DFT results

Formula & Space group & Theory & Remark & Enthalpy of mixing ΔH_mix from the Fm-3m end members BaO and BaTe [meV atom⁻¹] \\
\hline
Ba4TeO3 & Pm-3m & PET-OMAD-S (machine-learned potential) & doubtful: the cell and its end members may not have kept one structure & 516.5 \\